Q: What does DD-r2SCAN give for the (V_N + Sc_Ga) complex in wurtzite GaN (overall spin moment 0 μB when the defect charge is +3, 1 μB when it is +2, metastable arrangement when it is +2) (remark: the pair isn't bound at some charges)?
A: The transition level above valence band (+3/+2) is 0.64 eV and the transition level below conduction band (+3/+2) is 3.05 eV.

Task: estimate the r2SCAN+rVV10 + SOC result for Cl substituting for Se in free-standing monolayer 1T-ZrSe2 (remark: a shallow level, mostly set by the cell's size; depends on the cell's size; such values missed their lab check).
Answer: transition level above valence band (+1/0) 0.53 eV, transition level below conduction band (+1/0) 0.16 eV and transition level relative to the vacuum level (+1/0) -5.31 eV